Calculated properties

Calculations on the homogeneous gas reaction WOF4 + Si2H6 → W(SiH3O)(SiH3)F4 (addition route) with ωB97X-D3(BJ) yield a first reactant's Hirshfeld charge on tungsten of 1.01 e, a Si–Si distance of the second reactant's reacting bond of 2.33 Å, a Mayer bond index of the reacting Si–Si bond of the second reactant of 0.95 and a Hirshfeld charge of the reacting Si atom in the second reactant of 0.2 e.